Crystal, Symmetry, Method, Result
Li2NpBr6, P-31m, r2SCAN+rVV10 shifted to the HSE06 gap, refractive index extrapolated to infinite wavelength 1.88; optical dielectric constant 3.55; optical constant n at 589 nm 1.93; long-wavelength birefringence 0.033; birefringence at 589 nm 0.036; Abbe value 23
Rb3Sr2NpSe6, C2/m, r2SCAN+rVV10 shifted to the HSE06 gap, refractive index extrapolated to infinite wavelength 2.30; optical dielectric constant 5.30; optical constant n at 589 nm 2.54; long-wavelength birefringence 0.112; birefringence at 589 nm 0.189; direct absorption onset at α = 1 μm⁻¹ 1.64 eV
NaNiAsO4, R-3, r2SCAN+U shifted to the HSE06 gap, refractive index extrapolated to infinite wavelength 1.70; optical dielectric constant 2.91; optical constant n at 589 nm 1.73; long-wavelength birefringence 0.019; birefringence at 589 nm 0.021; Abbe value 40
C18H18Bi2Br6S4, P-1, r2SCAN+rVV10 shifted to the HSE06 gap, refractive index extrapolated to infinite wavelength 2.12; optical dielectric constant 4.48; optical constant n at 589 nm 2.28; long-wavelength birefringence 0.387; birefringence at 589 nm 0.547; Abbe value 6.9
Rb2SCl4, I4/mmm, r2SCAN+rVV10 shifted to the HSE06 gap, refractive index extrapolated to infinite wavelength 1.84; optical dielectric constant 3.38; optical constant n at 589 nm 1.91; long-wavelength birefringence 0.413; birefringence at 589 nm 0.486; Abbe value 17
C9H9Cl2NO, P-1, r2SCAN+rVV10 shifted to the HSE06 gap, refractive index extrapolated to infinite wavelength 1.74; optical dielectric constant 3.04; optical constant n at 589 nm 1.79; long-wavelength birefringence 0.328; birefringence at 589 nm 0.373; Abbe value 24
RbPaAs2O6, R-3, r2SCAN shifted to the HSE06 gap, refractive index extrapolated to infinite wavelength 1.87; optical dielectric constant 3.48; optical constant n at 589 nm 1.91; long-wavelength birefringence 0.123; birefringence at 589 nm 0.136; Abbe value 29
AlMo4S8, R3m, r2SCAN shifted to the HSE06 gap, refractive index extrapolated to infinite wavelength 3.30; optical dielectric constant 10.9; optical constant n at 589 nm 3.55; long-wavelength birefringence 0.002; birefringence at 589 nm 0.059; direct absorption onset at α = 1 μm⁻¹ 1.11 eV
RbLi2H3, I4/mmm, r2SCAN shifted to the HSE06 gap, refractive index extrapolated to infinite wavelength 1.74; optical dielectric constant 3.04; optical constant n at 589 nm 1.79; long-wavelength birefringence 0.028; birefringence at 589 nm 0.033; Abbe value 22
BaHfN2, I-42d, r2SCAN shifted to the HSE06 gap, refractive index extrapolated to infinite wavelength 2.41; optical dielectric constant 5.80; optical constant n at 589 nm 2.54; long-wavelength birefringence 0.087; birefringence at 589 nm 0.099; Abbe value 14
YbGeBr4, P2/m, r2SCAN+rVV10 shifted to the HSE06 gap, refractive index extrapolated to infinite wavelength 2.15; optical dielectric constant 4.61; optical constant n at 589 nm 2.55; long-wavelength birefringence 0.193; birefringence at 589 nm 0.651; direct absorption onset at α = 1 μm⁻¹ 2.03 eV
CoAl2Br8, C2/m, r2SCAN+U+rVV10 shifted to the HSE06 gap, refractive index extrapolated to infinite wavelength 1.83; optical dielectric constant 3.35; optical constant n at 589 nm 1.87; long-wavelength birefringence 0.058; birefringence at 589 nm 0.066; Abbe value 30